Computed values

- Sr2Cu2MgO2S2 (I4/mmm, #139): HSE volume 15.8 Å³/atom
- AgZn2AlO4 (Pmn21, #31): r²SCAN density 5.61 g/cm³, cohesive energy 4.43 eV/atom
- SrMg3Zn12Se16 (I-4m2, #119): r2SCANh volume 24.3 Å³/atom
- CaDy2Te4 (P2/m, #10): HSE (remark: 4f levels left out) calculated band gap 1.23 eV